First-principles data

* Sc2Rh5P2 (space group P4/mmm), neutral Sc self-interstitial, supercell size: 36 atoms: DFT-r2SCAN largest displacement magnitude among host-lattice atoms 1.080 angstrom
* Co2PtNi9 (space group P-3m1): DFT-HSE06 mean atomic volume 11.9 Å3/atom
* ordered BaMgSi0.5Ge0.5 (space group Pmc21): DFT (LDA) formation energy from the elements -0.50 eV/atom
* TiCoGe (space group Pnma): DFT-r2SCAN mean atomic volume 13.6 Å3/atom
* FeAsO4 (space group C2), Mn substitutional on Fe, site fraction 1/4: DFT-PBEsol M_tot per cell 1 μB, largest on-site spin moment 3.684 μB
* B2PAs (space group Cm), neutral As vacancy, under +1.2% of biaxial strain in the (10-10) plane ({211} on the underlying cubic axes), 36-atom cell, from the pure elements: PET-OMat-S (machine-learned potential) E_f 5.14 eV
* Cd3Zn3S2Se4 (space group P3m1), neutral Se-on-S antisite (next to 4 Cd), supercell size: 48 atoms: DFT-HSE06 calculated largest energy gap near the Fermi level 1.788 eV, calculated gap between the highest occupied and lowest unoccupied levels 1.788 eV
* HfNb2VN4 (space group P3m1): DFT-PBEsol lowest zone-center optical phonon frequency (negative if imaginary) 94.48 cm⁻¹
* La2AgCu3 (space group Fmmm): r2SCAN+rVV10 density of electronic states g(E) within roughly 0.4 eV on either side of the Fermi level 0.643 states/eV per atom
* Pt5In2 (space group Cccm), (010) surface, 12.2 Å film: DFT-HSE06 (remark: doubtful: it includes the strain energy of another functional's geometry) surface energy 1.73 J/m2
* Nb5Sn (space group C2/m), Sb substitutional on Sn, site fraction 1/4: DFT (LDA) (remark: doubtful: it includes the strain energy of another functional's geometry) substitution energy E_sub -0.10 eV
* KCuO2, (100)-cut slab, ~9 Å thick, outermost K replaced by Na: HISS ionization energy 6.60 eV